formula	symmetry	method	result	experiment
TiCu₃	Fm-3m, cubic	r2SCAN+rVV10	density 7.94 g/cm³; cohesive energy 4.40 eV/atom; states at Fermi level 0.665 per eV per atom	-
C₅H₉O₂N	P2₁/c, monoclinic	r2SCAN+rVV10	density 1.48 g/cm³; energy above competing phases 112 meV/atom; cohesive energy 4.51 eV/atom	-
Y₃Ni₆Cu₂	Im-3m, cubic	r²SCAN	density 7.37 g/cm³; energy above competing phases 13 meV/atom; cohesive energy 4.69 eV/atom; states at Fermi level 0.27 per eV per atom	-
La₅Al₂	Ibam, orthorhombic	r²SCAN	density 5.64 g/cm³; energy above competing phases 42 meV/atom; cohesive energy 4.08 eV/atom; states at Fermi level 1.06 per eV per atom	-
Zn₃As₂	P4₂/nmc, tetragonal	r2SCAN+rVV10	density 5.76 g/cm³; energy above competing phases -43 meV/atom; cohesive energy 2.43 eV/atom	density = 5.578 g/cm³ (D5_9, tetragonal)
MgPd₂Si	Cmcm, orthorhombic	r²SCAN	density 7.21 g/cm³; energy above competing phases -4 meV/atom; cohesive energy 4.33 eV/atom; states at Fermi level 0.28 per eV per atom	-
Gd₂W₄O₁₅	P-1, triclinic	r²SCAN	density 6.66 g/cm³; energy above competing phases 13 meV/atom; cohesive energy 6.65 eV/atom	-
ordered Hf₀.₅Zr₂.₅C₂	C2/m, monoclinic	r²SCAN	density 7.30 g/cm³; energy above competing phases 63 meV/atom; cohesive energy 7.36 eV/atom; states at Fermi level 0.41 per eV per atom	-
Sr₄FeO₆	R-3c, rhombohedral	r²SCAN	density 5.22 g/cm³; cohesive energy 5.23 eV/atom	-
Zr₄SiC₃	P6₃/mmc, hexagonal	r²SCAN	density 6.06 g/cm³; energy above competing phases 54 meV/atom; cohesive energy 7.23 eV/atom; states at Fermi level 0.24 per eV per atom	-
BaGa₂GeS₆	P3, trigonal	r²SCAN	density 3.79 g/cm³; energy above competing phases 18 meV/atom; cohesive energy 4.01 eV/atom	BaGa2GeS6 (trigonal, R3): density = 3.89 g/cm³ (X-ray density)
Tb₂Ir₅P₂	P4/mmm, tetragonal	r²SCAN	density 15.31 g/cm³; energy above competing phases -2 meV/atom; states at Fermi level 0.30 per eV per atom	-
AlF3	C2/m	r²SCAN	density 2.95 g/cm³; energy above competing phases 119 meV/atom; cohesive energy 5.31 eV/atom	AlF3 (R-3c): density = 3.197 g/cm³ (293 K), cohesive energy = 510 kcal/mol (298 K)
Gd₃Sc₂Al₃O₁₂	P1, triclinic	r²SCAN	density 6.48 g/cm³; energy above competing phases 70 meV/atom; cohesive energy 6.84 eV/atom	Gd3Sc2Al3O12 (Ia-3d): density = 5.822 g/cm³ (single crystal)
ordered Cu₂Hg₀.₅Zn₀.₅SiS₄	P-42m, tetragonal	r²SCAN	density 4.66 g/cm³; cohesive energy 3.73 eV/atom	-
FeTi₁₅S₃₂	Cm, monoclinic	r2SCANh	density 3.17 g/cm³; energy above competing phases 39 meV/atom	-
ScSbS₃	P2₁/m, monoclinic	r2SCAN+D4	density 3.74 g/cm³; energy above competing phases 48 meV/atom	-
Sr₈YMn₁₅Sb₁₆	Cm, monoclinic	r2SCAN+rVV10	density 5.24 g/cm³; energy above competing phases 38 meV/atom; cohesive energy 3.59 eV/atom; states at Fermi level 0.31 per eV per atom	-
Zn5In2S8	I-4m2	r²SCAN	density 4.16 g/cm³; energy above competing phases 27 meV/atom; cohesive energy 3.27 eV/atom	-
Sc₄SbS₃	R-3m, rhombohedral	r²SCAN	density 4.26 g/cm³; energy above competing phases 55 meV/atom; cohesive energy 5.26 eV/atom; states at Fermi level 0.49 per eV per atom	-
La₃InTe₂	Immm, orthorhombic	r²SCAN	density 6.24 g/cm³; energy above competing phases 22 meV/atom; cohesive energy 4.56 eV/atom; states at Fermi level 0.30 per eV per atom	-
BaZnGa	P-6m2	r2SCAN+rVV10	density 5.36 g/cm³; energy above competing phases 54 meV/atom; cohesive energy 2.68 eV/atom; states at Fermi level 0.71 per eV per atom	-
Bi₂Sn₂Se₅	P-3m1, trigonal	r2SCAN+rVV10	density 6.90 g/cm³; energy above competing phases 18 meV/atom; cohesive energy 3.28 eV/atom	Bi2Sn2Se5 (orthorhombic): density = 6.7046 g/cm³ (calculated from X-ray cell)
Ni₂Pd	I4/mmm, tetragonal	r²SCAN	density 10.22 g/cm³; energy above competing phases 47 meV/atom; cohesive energy 4.43 eV/atom; states at Fermi level 1.00 per eV per atom	-
Ag₂BeSnTe₄	I-4, tetragonal	r²SCAN	density 5.84 g/cm³; energy above competing phases -4 meV/atom; cohesive energy 2.98 eV/atom	-
K₂Dy₄Cu₄Se₉	C2/m, monoclinic	r²SCAN	density 6.22 g/cm³; energy above competing phases 5 meV/atom	-
Nd5Rh8Sn15	Pm	r²SCAN	density 9.07 g/cm³; energy above competing phases -2 meV/atom; states at Fermi level 0.29 per eV per atom	-
CoIn₂₄As₇Te₂₄	P1, triclinic	r2SCAN+rVV10	density 5.69 g/cm³; energy above competing phases 73 meV/atom; cohesive energy 3.02 eV/atom	-
CaTi₃Bi₄	P-3m1, trigonal	r²SCAN	density 6.57 g/cm³; energy above competing phases 198 meV/atom; cohesive energy 3.42 eV/atom; states at Fermi level 0.47 per eV per atom	-
ordered CdSe₀.₇₅S₀.₂₅	Pmn2₁, orthorhombic	r2SCAN+rVV10	density 5.42 g/cm³; energy above competing phases 2 meV/atom; cohesive energy 2.80 eV/atom	-
orthorhombic InVO₄	-	r²SCAN	density 4.69 g/cm³; energy above competing phases -44 meV/atom; cohesive energy 5.33 eV/atom	InVO4 (phase not stated): density = 4.61 g/cm³ (crystalline phase)
ReSi₇O₁₆	P1, triclinic	r²SCAN	density 2.85 g/cm³; energy above competing phases 132 meV/atom; cohesive energy 6.29 eV/atom	-